First-principles data

PBEsol on HSE06 geometries gives Ca on Hf's site next to N on O's site in monoclinic HfO2 (P21/c) (charge 0, spin 1/2, on the O site with 3 Hf at a mean 2.08 Å, about C1 symmetry, nucleus: O with 3 Hf at 2.05 to 2.12 Å, 2.53 Å from the atom with the most spin) an a_iso(¹⁷O) of -5.77 MHz, an anisotropic part b of the ¹⁷O hyperfine interaction (A∥ = a_iso + 2b) of -6.57 MHz, an electric quadrupole interaction constant eQV_zz/h of O-17 of -0.66 MHz and a spin density integrated over the atom's Voronoi cell of 0.040 electrons.